DFT results

At the r²SCAN level, interstitial O near the interfaces of the Hf0.5Zr0.5O2/SiO2 stack on Si(001) (4.6 Å into the amorphous Hf0.5Zr0.5O2 from interface 3, the second interface of SiO2 with Hf0.5Zr0.5O2, bonded to 1 Hf + 2 Zr at charge -2) (remark: one site in one model; shallow levels aren't counted) shows a stable charge across the gap of Si of -2 e.

At the r²SCAN level, a Si dangling bond (backed by two O and one Si) with P in place of the Si near the interface of SiO2 on Si(001) (model 2) (in the amorphous SiO2, 0.9 Å away from interface 1) (remark: one site in one model; shallow levels aren't counted) shows a stable charge across the gap of Si of 0.00 e.